{"formula": "dititanium carbide", "sg": "I4_1/amd", "xc": "PBEsol+DMFT", "largest lasting moment of a d shell in the paramagnet [μB]": 0.059, "largest instantaneous moment of a d shell [μB]": 1.565}
{"formula": "Br6 Mn1 Rb1 V1", "sg": "P312", "xc": "PBEsol+DMFT", "largest lasting moment of a d shell in the paramagnet [μB]": 4.857, "largest instantaneous moment of a d shell [μB]": 4.871}
{"formula": "B27-titanium monoboride", "case": "substitutional Ga impurity at the B site, doped with 25% gallium", "xc": "PBEsol+DMFT", "largest lasting moment of a d shell in the paramagnet [μB]": 0.125, "largest instantaneous moment of a d shell [μB]": 1.597}
{"formula": "C1 Cr1 N1 Zr1", "sg": "R3m", "xc": "PBEsol+DMFT", "remark": "not the ground state", "largest lasting moment of a d shell in the paramagnet [μB]": 2.603, "largest instantaneous moment of a d shell [μB]": 2.959}
{"formula": "MgV4S8", "sg": "F-43m", "case": "(001) surface, 4.9 Å film", "xc": "PBEsol+DMFT", "largest lasting moment of a d shell in the paramagnet [μB]": 1.207, "largest instantaneous moment of a d shell [μB]": 2.033, "mass enhancement of the quasiparticles": 2.485}
{"formula": "FeCo2F6", "sg": "P-31m", "xc": "PBEsol+DMFT", "largest lasting moment of a d shell in the paramagnet [μB]": 3.897, "largest instantaneous moment of a d shell [μB]": 3.910}
{"formula": "Al2 Fe1 Mn1", "sg": "P4/mmm", "case": "substitutional Ni impurity at the Fe site, 1 out of 8", "xc": "PBEsol+DMFT", "remark": "doubtful: the result may owe much to the strain of another method's geometry", "largest lasting moment of a d shell in the paramagnet [μB]": 2.769, "largest instantaneous moment of a d shell [μB]": 3.092}
{"formula": "Rh1 Ta1 Zr2", "sg": "P4/mmm", "xc": "PBEsol+DMFT", "largest lasting moment of a d shell in the paramagnet [μB]": 0.047, "largest instantaneous moment of a d shell [μB]": 1.218, "mass enhancement of the quasiparticles": 1.018}
{"formula": "As2 Ni2 O8 Sr1", "sg": "R-3", "case": "neutral As antisite on the Ni site, 52 atoms/cell", "xc": "PBEsol+DMFT", "largest lasting moment of a d shell in the paramagnet [μB]": 1.880, "largest instantaneous moment of a d shell [μB]": 1.916}
{"formula": "IrNi5", "sg": "P-62m", "case": "(10-10) surface, 11.3 Å film", "xc": "PBEsol+DMFT", "largest lasting moment of a d shell in the paramagnet [μB]": 0.546, "largest instantaneous moment of a d shell [μB]": 1.064, "mass enhancement of the quasiparticles": 1.987}
{"formula": "(101) Ba2 Bi1 Cu3 O6 surface", "sg": "P4/mmm", "case": "3.7 Å thick", "xc": "PBEsol+DMFT", "remark": "doubtful: the run may have ended in a false, metastable or unconverged electronic or spin state", "largest lasting moment of a d shell in the paramagnet [μB]": 0.005, "largest instantaneous moment of a d shell [μB]": 0.211, "mass enhancement of the quasiparticles": 1.000}
{"formula": "(010) Co3 Cu1 Nb2 surface", "sg": "Ama2", "case": "4.1 Å thick", "xc": "PBEsol+DMFT", "largest lasting moment of a d shell in the paramagnet [μB]": 0.966, "largest instantaneous moment of a d shell [μB]": 1.777, "mass enhancement of the quasiparticles": 2.020}
{"formula": "(010) Al7 Co2 Fe2 surface", "sg": "C2/m", "case": "11.1 Å thick", "xc": "PBEsol+DMFT", "largest lasting moment of a d shell in the paramagnet [μB]": 0.773, "largest instantaneous moment of a d shell [μB]": 1.853, "mass enhancement of the quasiparticles": 1.832}
{"formula": "Pd4 Sb4 Ti2 Zr1", "sg": "I-42m", "xc": "PBEsol+DMFT", "largest lasting moment of a d shell in the paramagnet [μB]": 0.045, "largest instantaneous moment of a d shell [μB]": 1.617}
{"formula": "VSi2", "sg": "I4/mmm", "xc": "PBEsol+DMFT", "largest lasting moment of a d shell in the paramagnet [μB]": 0.167, "largest instantaneous moment of a d shell [μB]": 1.831}
{"formula": "Pd5AgP", "sg": "P4/mmm", "case": "Cd substituting for Ag, 1 in 4", "xc": "PBEsol+DMFT", "largest lasting moment of a d shell in the paramagnet [μB]": 0.014, "largest instantaneous moment of a d shell [μB]": 0.706}
{"formula": "Al4 C1 N3 V8", "sg": "P-3m1", "case": "substitutional Fe impurity at the Al site (site 2 of 2), doped with 8.33% iron", "xc": "PBEsol+DMFT", "largest lasting moment of a d shell in the paramagnet [μB]": 1.952, "largest instantaneous moment of a d shell [μB]": 2.440}
{"formula": "MnCoPtGa", "case": "(110) film, about 8 Å thick, with Ni for the outermost Co", "xc": "PBEsol+DMFT", "largest lasting moment of a d shell in the paramagnet [μB]": 3.943, "largest instantaneous moment of a d shell [μB]": 4.033}
{"formula": "(001) Co1 Mn1 Ni2 Pt2 surface", "sg": "P2/m", "case": "12.7 Å thick", "xc": "PBEsol+DMFT", "largest lasting moment of a d shell in the paramagnet [μB]": 3.793, "largest instantaneous moment of a d shell [μB]": 3.912}
{"formula": "(110) C1 Cr3 N1 surface", "sg": "Cmcm", "case": "5.3 Å thick", "xc": "PBEsol+DMFT", "largest lasting moment of a d shell in the paramagnet [μB]": 1.023, "largest instantaneous moment of a d shell [μB]": 2.225, "mass enhancement of the quasiparticles": 1.759}
{"formula": "Co1 P2 Sr1 V1", "sg": "I-4m2", "case": "substitutional Ni impurity at the Co site, 1 out of 5", "xc": "PBEsol+DMFT", "largest lasting moment of a d shell in the paramagnet [μB]": 0.683, "largest instantaneous moment of a d shell [μB]": 1.984}
{"formula": "C1 N2 Nb6", "sg": "P312", "xc": "PBEsol+DMFT", "largest lasting moment of a d shell in the paramagnet [μB]": 0.000, "largest instantaneous moment of a d shell [μB]": 1.683}
{"formula": "anti-bixbyite magnesium nitride", "case": "substitutional Mn impurity at the Mg site, 1 out of 24", "xc": "PBEsol+DMFT", "largest lasting moment of a d shell in the paramagnet [μB]": 4.699, "largest instantaneous moment of a d shell [μB]": 4.731}
{"formula": "Cu2CdSnTe4", "sg": "I-42m", "case": "Mo substituting for Cu, 1 in 8", "xc": "PBEsol+DMFT", "largest lasting moment of a d shell in the paramagnet [μB]": 1.024, "largest instantaneous moment of a d shell [μB]": 1.982}
{"formula": "Al9 Ba1 Mn2", "sg": "P6/mmm", "case": "substitutional Sn impurity at the Al site (2-fold site), doped with 3.7% tin", "xc": "PBEsol+DMFT", "largest lasting moment of a d shell in the paramagnet [μB]": 1.067, "largest instantaneous moment of a d shell [μB]": 2.089}
{"formula": "cobalt", "sg": "R-3m", "xc": "PBEsol+DMFT", "largest lasting moment of a d shell in the paramagnet [μB]": 1.187, "largest instantaneous moment of a d shell [μB]": 1.750, "mass enhancement of the quasiparticles": 2.659}
{"formula": "WNi4", "sg": "I4/m", "xc": "PBEsol+DMFT", "largest lasting moment of a d shell in the paramagnet [μB]": 0.085, "largest instantaneous moment of a d shell [μB]": 1.043, "mass enhancement of the quasiparticles": 1.374}
{"formula": "Al5 Rh4 Ta1", "sg": "P4/mmm", "case": "substitutional Ge impurity at the Al site (site 1 of 3), 1 out of 20", "xc": "PBEsol+DMFT", "largest lasting moment of a d shell in the paramagnet [μB]": 0.040, "largest instantaneous moment of a d shell [μB]": 1.121}
{"formula": "Fe1 Mn1 S2", "sg": "P-4m2", "case": "nanosheet, number of layers: 2", "xc": "PBEsol+DMFT", "largest lasting moment of a d shell in the paramagnet [μB]": 2.645, "largest instantaneous moment of a d shell [μB]": 3.135}
{"formula": "Ti6MnP2", "sg": "P-62m", "case": "(10-10) surface, 17.6 Å film", "xc": "PBEsol+DMFT", "largest lasting moment of a d shell in the paramagnet [μB]": 0.458, "largest instantaneous moment of a d shell [μB]": 1.948, "mass enhancement of the quasiparticles": 1.278}
{"formula": "Heusler LiNi2Ge", "xc": "PBEsol+DMFT", "largest lasting moment of a d shell in the paramagnet [μB]": 0.095, "largest instantaneous moment of a d shell [μB]": 0.958}
{"formula": "niobium diboride", "sg": "P6_3/mmc", "xc": "PBEsol+DMFT", "largest lasting moment of a d shell in the paramagnet [μB]": 0.000, "largest instantaneous moment of a d shell [μB]": 1.678, "mass enhancement of the quasiparticles": 1.061}